{"compound": "Sc5PAs4", "space_group": "Immm", "method": "AM05", "density of states within about 0.2 eV of the Fermi energy [states/eV per atom]": 0.137}
{"compound": "rock-salt YbAs", "method": "r2SCAN", "density of states within about 0.2 eV of the Fermi energy [states/eV per atom]": 2.587, "average Fermi velocity [10⁵ m/s]": 1.894}
{"compound": "Y3CuSnSe7", "space_group": "P63", "method": "PBEsol", "atomic volume [Å³ per atom]": 23.2}
{"compound": "HfZrRuCo", "space_group": "#216", "method": "PBEsol", "C12 [GPa]": 132.0, "C44 [GPa]": 65.39, "maximum local spin moment [μB]": 0.880, "Hill-averaged Poisson ratio": 0.333, "speed of sound (longitudinal, polycrystalline) [km/s]": 4.934, "polycrystalline transverse sound velocity [km/s]": 2.470}
{"compound": "Sc3Pd2Ga4", "space_group": "#174", "method": "r2SCAN", "ΔH_f [eV/atom]": -0.84}
{"compound": "Sc2CoAl", "space_group": "#123", "method": "MACE-MPA-0 (machine-learned potential)", "C44 [GPa]": 59.13, "Hill-averaged Poisson ratio": 0.271, "speed of sound (longitudinal, polycrystalline) [km/s]": 6.011, "polycrystalline transverse sound velocity [km/s]": 3.368, "Debye temperature derived from elastic moduli [K]": 432.6}
{"compound": "ordered Sn0.25Ge0.75", "space_group": "#160", "system": "at 1.5 GPa", "method": "optPBE-vdW", "density of states within about 0.2 eV of the Fermi energy [states/eV per atom]": 0.053}
{"compound": "BeZn4Se4Te", "space_group": "#160", "method": "MACE-MPA-0+D3(BJ) (machine-learned potential)", "C44 [GPa]": 23.58, "Hill-averaged Poisson ratio": 0.309, "speed of sound (longitudinal, polycrystalline) [km/s]": 4.454, "polycrystalline transverse sound velocity [km/s]": 2.340, "Debye temperature derived from elastic moduli [K]": 275.3}